Calculated properties

crystal	space group	case	lab value	functional	remark	result
Ga2 Ge1 O5	C2/c, no. 15	-	-	DFT-PBEsol	-	volume 11.2 Å³/atom
Rb2MnF4	Fmmm	-	-	DFT-HSE06	-	calculated band gap 4.95 eV
In4TeS3	C2/m	Cm order with 50% unlike pairs	-	DFT-r2SCAN	-	density 5.153 g/cm³; mean distance to the nearest neighbour 2.578 Å; lattice constant a 9.906 Å; lattice constant b 8.171 Å; lattice constant c 10.88 Å; β of the conventional cell 91.27 °
La2 O1 S2	P4/nmm, no. 129	-	-	DFT-r2SCAN	doubtful: it includes the strain energy of another functional's geometry	formation energy -2.91 eV/atom
Np-In compound NpIn3	Pm-3m, no. 221	-	-	SevenNet-l3i5 (machine-learned potential)	-	bulk modulus 53 GPa
Cd2PbSiBi4	I-42m	-	-	PET-OMat-S (machine-learned potential)	-	shear modulus (Hill average) 10.10 GPa; Young's modulus (Hill average) 27.40 GPa; elastic constant C11 41.67 GPa; elastic constant C12 27.27 GPa; elastic constant C13 27.92 GPa; elastic constant C33 38.06 GPa
Ti3PbO	Pm-3m	-	-	DFT-HSE06	doubtful: it includes the strain energy of another functional's geometry	formation energy -1.07 eV/atom
pyrochlore-type scandium disilicate	-	-	-	rSCAN	-	formation energy -3.43 eV/atom
C28H24N2O4S4	P-1, no. 2	under 2 GPa pressure	-	HSEsol	-	electron effective mass 1.57 m_e
high quartz (silica)	-	-	SiO2 (low quartz (α), P3121): formation enthalpy = -910.7 kJ/mol (298 K)	optB86b-vdW	doubtful: it includes the strain energy of another functional's geometry	formation energy -2.92 eV/atom
Y6C2N	C2/m	+1.5% biaxial strain in the (010) plane	-	DFT-r2SCAN	-	longest distance from Y to its first shell of neighbours 2.555 Å; strain normal to the (010) plane -0.613 %
As5 Ga6 P1	C2, no. 5	-	-	DFT-HSE06	-	lattice constant a 12.62 Å; lattice constant b 5.644 Å; lattice constant c 7.985 Å; density 5.070 g/cm³; mean distance to the nearest neighbour 2.423 Å; β of the conventional cell 108.4 °
magnesium lanthanum tantalum oxide (Mg2LaTaO6)	R-3, no. 148	+1% [11-20] uniaxial strain	-	PET-MAD-S 1.6 (machine-learned potential)	-	energy relative to the unstrained cell 0.878 meV/atom; uniaxial stress, positive in tension 2.175 GPa
barium copper silver antimonide (Ba2CuAgSb2)	P-6m2, no. 187	-1% [11-20] uniaxial strain	-	DFT-r2SCAN	-	lattice constant c 9.460 Å; density 6.254 g/cm³; mean distance to the nearest neighbour 3.012 Å; shortest distance from Ag to its first shell of neighbours 2.726 Å; longest distance from Ag to its first shell of neighbours 2.735 Å; mean transverse strain 0.273 %
C2 Ga1 Ge1 Mo4	P-6m2, no. 187	-4.5% axial strain along [0001] at fixed cross-section	-	DFT-r2SCAN	-	density of states within about 0.2 eV of the Fermi level 0.482 states/eV per atom; energy relative to the unstrained cell 29.34 meV/atom; uniaxial stress, positive in tension -15.88 GPa
Ti2MoAl3	Cmmm	-	-	WC	-	density of states within about 0.2 eV of the Fermi level 0.684 states/eV per atom
IrAlO4	P-421m	-	-	DFT-r2SCAN	-	volume 9.8 Å³/atom
calcium tin niobium oxide (Ca3SnNb2O9)	P-3m1, no. 164	-	-	CHGNet 0.3.0 (machine-learned potential)	without LO-TO splitting	highest zone-center phonon 855 cm-1
AgSnCl3	P1	-	-	DFT-PBEsol	without LO-TO splitting	highest zone-center phonon 238 cm-1
Nb-Ag compound NbAg5	P4/mmm, no. 123	-	-	MACE-MPA-0 (machine-learned potential)	-	elastic constant C44 41.89 GPa; Poisson's ratio (Hill average) 0.388; longitudinal speed of sound in a polycrystal 3.589 km/s; transverse speed of sound in a polycrystal 1.534 km/s; elastic Debye temperature 197.4 K
Ge3 Se4	C2/m, no. 12	-	-	DFT-PBEsol	-	volume 22.4 Å³/atom
Ag-Au-Al compound Ag3Au5Al6	Amm2, no. 38	-	-	DFT-r2SCAN	-	lattice constant a 4.881 Å; lattice constant b 4.880 Å; lattice constant c 19.33 Å; density 10.61 g/cm³; mean distance to the nearest neighbour 2.655 Å; shortest distance from Al to its first shell of neighbours 2.585 Å
Al3 As1 B1 P3	P3m1, no. 156	-	-	PBEsol+D3(BJ)	-	hole mass (harmonic mean over directions) 0.337 m_e; shear modulus (Hill average) 45.94 GPa; Young's modulus (Hill average) 118.7 GPa; elastic constant C11 152.3 GPa; elastic constant C12 60.18 GPa
Co-Pt compound CoPt4	R-3m, no. 166	parallel magnetic moments	-	DFT (LDA)	-	largest spin moment on one atom 1.971 μB
HfFe2Al	P4/mmm	P4/mmm order with 33% unlike pairs	-	DFT-PBEsol	-	magnetic moment 0.12 μB/atom
phosphorus	Pa-3, no. 205	under 1.5 GPa pressure	-	HSE06+D3(BJ)	doubtful	density of states within about 0.4 eV of the Fermi level 0.241 states/eV per atom
As2 La6 P3 Te1	C2/m, no. 12	-	-	DFT-PBEsol	-	formation energy -1.59 eV/atom
VZrS2Se2	P-3m1	at 3 GPa	-	DFT (LDA)	-	largest spin moment on one atom 0.655 μB
Hg7Al	Fm-3m	-	-	PET-OMAD-S (machine-learned potential)	-	volume 22.3 Å³/atom
Fe-Co-Pt compound Fe3CoPt4	P4/mmm, no. 123	-	-	EAM (force field)	without LO-TO splitting	highest zone-center phonon 239 cm-1
Pt-Cu compound PtCu5	C2/m, no. 12	-	-	DFT-PBEsol	-	formation energy -0.06 eV/atom
chromium titanium hafnium nitride (CrTi5HfN7)	R3m, no. 160	-	-	BEEF-vdW	-	magnetic moment 0.15 μB/atom